Compound; Symmetry; Theory; Mean interatomic distance between cesium and its 16 nearest neighbouring atoms [angstrom]; Mean interatomic distance between rubidium and its 16 nearest neighbouring atoms [angstrom]
CsRbLi2HfSe4; P2; r2SCAN; 4.026; 4.009
CsRb2Ir3S6; Cm; HSE06; 3.635; 3.633